Simulation summary

OFR2 run on tetragonal NbSn [I4/mmm, no. 139] finished: DOS near EF (about ±0.2 eV) = 0.712 states/eV per atom, average vF = 3.438 10⁵ m/s
DFT (PBEsol) run on orthorhombic Ba₃SrNi₄O₈ [Imm2, no. 44], -0.5% uniaxial strain along [001] (remark: doubtful) finished: direction-averaged hole mass mh (harmonic mean) = 1.167 mₑ